Computed values

Within r²SCAN+rVV10, CdIn2Br4 (Pbam) is found to have a CBM effective mass of 0.57 m_0.

Rb6ZnFeO5 (Cm, #8) was studied in r²SCAN+U, where its CBM effective mass equals 0.52 m_0.

scandium trichloride (R-3, #148) was studied in r²SCAN+rVV10, where its CBM effective mass equals 5.10 m_0.

CsRbHgCl4 (P2_1/m, #11) was studied in r²SCAN+rVV10, where its CBM effective mass equals 0.62 m_0.